With rev-vdW-DF2//r2SCAN+rVV10, we obtain for the reaction O-H* + MoO2Cl2 → O-MoO2Cl* + HCl at a full inhibitor layer of aniline (bound by aniline + OH* → C6H6N* + H2O; 3.4 per nm²) on amorphous SiO2 film surface with an areal OH density of 4.1/nm² (surface cell area 1.45 nm²) (remark: not checked against measurements; one patch of a glass that a learned potential made; the slab has a lower form) a transition-state energy (relative to the separated reactants) of 1.27 eV, an activation barrier (from the adsorbed state) of 1.77 eV, a reaction energy (from the separated reactants to the adsorbed products) of 0.03 eV and a reaction energy (from the separated reactants to the separated products) of 0.37 eV.
Calculations on the reaction HfCp(NMe2)3 → Hf(C5H5)(NMe2)2* + NMe2* (HfCp(NMe2)3 = (cyclopentadienyl)tris(dimethylamido)hafnium) at a full inhibitor layer of butanoic acid (bound by nPrCOOH → C4H7O2* + ½ H2; 6.3 per nm²), less one molecule per cell, on bare (0001) face of ruthenium (surface cell area 1.57 nm²) with r2SCAN+rVV10 (remark: not checked against measurements; from a constrained structure, not a true saddle) yield a transition-state energy (relative to the separated reactants) of 5.21 eV, an activation barrier (from the adsorbed state) of 5.87 eV and a shift of the transition-state energy by the inhibitor (inhibited less uninhibited surface, each at its best site) of 7.69 eV.